First-principles data

optB86b-vdW run on Ga5As4P [Imm2, #44] (remark: doubtful: it includes the strain energy of another functional's geometry) finished: E_f = -0.33 eV/atom
DFT-LDA run on Ca4Au2SbP [P2/m, #10] (remark: doubtful: it includes the strain energy of another functional's geometry) finished: E_f = -0.96 eV/atom
r²SCAN+D3(BJ) run on Li2TaNbO6 [P1, #1] finished: E_f = -2.82 eV/atom
r²SCAN+rVV10 run on PbCd5Se6 [C2/m, #12] finished: E_f = -0.67 eV/atom
vdW-DF3-opt2 run on SrAu [R-3m, #166] finished: E_f = -0.60 eV/atom
PET-OMAD-S (machine-learned potential) run on Sc2TeSe [P-6m2, #187] finished: E_f = -1.43 eV/atom
BEEF-vdW run on Y6InBiO2 [Fm-3m] finished: E_f = -1.39 eV/atom
HSE06 hybrid DFT run on InGa3AsP3 [R3m] finished: E_f = -0.43 eV/atom
DFT (PBEsol) run on MgCd2ZnO4 [R3m, #160] finished: E_f = -1.49 eV/atom
r2SCAN meta-GGA run on Lu8Si5C [I-4] finished: E_f = -0.67 eV/atom
DFT (PBEsol) run on tetranickel nitride [Pm-3m, #221] finished: E_f = 0.04 eV/atom
r2SCAN meta-GGA run on MgHgO2 [Pmmn, #59] finished: E_f = -1.56 eV/atom